Simulation summary

r2SCAN+rVV10 run on TiN (100), bare, full inhibitor layer of benzoic acid (bound by PhCOOH → C7H5O2* + ½ H2), grafting density 5.6 molecules/nm², 1.78 nm² simulation cell (remark: its electronic state is in doubt) finished: maximum opening diameter after the weakest-bound molecule is lost = 0.8 angstrom, covered area fraction (van der Waals spheres) = 0.98, largest pinhole diameter = 0.6 angstrom, average adsorbate height above the surface (to the top atom of each molecule) = 7.9 angstrom